cubic BiRhSe [P213] (temperature: 600, bands: hse06, carriers: electrons, doping: 19) was studied in strained cells' stresses (r²SCAN+rVV10), where its longitudinal (P-wave) modulus fed into AMSET equals 203 GPa.
Within DFT-r2SCAN, Y3S4 [I-43d] is found to have a mass per unit volume of 4.56 g/cm³, a formation energy with respect to competing phases of 101 meV atom⁻¹, a cohesive energy per atom of 5.74 eV atom⁻¹ and a Fermi-level density of states of 0.63 per eV per atom.
Within DFT-r2SCAN, tetragonal LiGaGe2N4 [I-4] (temperature: 300) is found to have a highest principal lattice thermal conductivity (LTC) at 300 K from an r2SCAN phonon BTE calculation of 83.35 W/m-K, a κ_L (avg., isotopically pure, 300 K, r2SCAN-BTE) of 83.24 W/m-K, a Γ_4ph/Γ_total of heat-carrying phonons at 300 K (r2SCAN, BTE) of 1.7 %, a mean free path above which phonons carry half of the heat at 300 K (Boltzmann transport, r²SCAN) of 249.6 nm, a lattice thermal conductivity κ_a at 300 K from r2SCAN BTE calculations of 68.49 W/m-K and a r2SCAN lattice thermal conductivity κ_L in the b direction at 300 K from the phonon Boltzmann equation of 68.49 W/m-K.
monoclinic Ga16W2O24Se3S [Pm] was studied in HSE06 with spin-orbit coupling, where its HSE06 spin splitting at the conduction band minimum equals 196 meV, its energy gap E_g from the HSE06 hybrid functional with spin–orbit interaction equals 1.79 eV, its spin splitting at the top of the valence band with the HSE06 hybrid functional equals 522 meV and its HSE06 VBM valley splitting equals 522 meV.